DFT results

NbIr (P4/mmm)
functional: r2SCAN meta-GGA
electronic DOS in a window of about ±0.4 eV centered on the Fermi energy: 0.781 states/eV per atom

ordered Ir2RhCoAl3.5Ga0.5 (C2/m), close dopant pair
functional: DFT (PBEsol)
remark: doubtful
electronic DOS in a window of about ±0.4 eV centered on the Fermi energy: 0.387 states/eV per atom

Hf1 N3 Nb1 Ti1 (P3m1)
functional: r2SCAN+rVV10
remark: doubtful: the result may have an error that comes from the set-up or the analysis
electronic DOS in a window of about ±0.4 eV centered on the Fermi energy: 0.394 states/eV per atom

Y5Si3 (P63/mcm), Cd substituting for Si, 8.33% Cd
functional: r2SCAN meta-GGA
electronic DOS in a window of about ±0.4 eV centered on the Fermi energy: 0.631 states/eV per atom

Al2 Sn1 Zr5 (Fmmm), neutral tin on the zirconium site (14-fold site), 32-atom simulation cell
functional: DFT (PBEsol)
electronic DOS in a window of about ±0.4 eV centered on the Fermi energy: 1.018 states/eV per atom

SrMg7Al5 (Cm), neutral Mg vacancy (next to 5 Al, 5 Mg and 2 Sr), 26-atom cell
functional: HSE06 hybrid DFT
electronic DOS in a window of about ±0.4 eV centered on the Fermi energy: 0.357 states/eV per atom

Si5 Sn1 (P3m1), neutral hydrogen at an interstitial site, 36-atom simulation cell
functional: DFT (PBEsol)
electronic DOS in a window of about ±0.4 eV centered on the Fermi energy: 0.190 states/eV per atom

Ir3 Pt1 Si4 Zr2 (P-4m2), neutral zirconium self-interstitial, 30-atom simulation cell
functional: r2SCAN+D3(BJ)-ATM
electronic DOS in a window of about ±0.4 eV centered on the Fermi energy: 0.358 states/eV per atom

Al1 Ga1 Pd1 Ru1 (Pmmm), cadmium dopant on a gallium site, 1 in every 8 substituted
functional: r2SCAN+SOC
electronic DOS in a window of about ±0.4 eV centered on the Fermi energy: 0.256 states/eV per atom

RuPt8 (I4/mmm)
functional: r2SCAN meta-GGA
electronic DOS in a window of about ±0.4 eV centered on the Fermi energy: 1.467 states/eV per atom

NbMo5Pt2 (P-4m2), neutral Nb vacancy, 32-atom cell
functional: r2SCAN+SOC
electronic DOS in a window of about ±0.4 eV centered on the Fermi energy: 0.959 states/eV per atom

Ir1 Rh7 (Fm-3m), neutral iridium monovacancy, 32-atom simulation cell
functional: HSE06 hybrid DFT
electronic DOS in a window of about ±0.4 eV centered on the Fermi energy: 0.891 states/eV per atom